{"compound": "rocksalt-structured AlN with substitutional B at a cation fraction of 4.17%", "system": "no applied stress, one SQS realization with cell contents Al46B2N48", "method": "r2SCAN+rVV10", "volume per cation [Å³]": 16.46}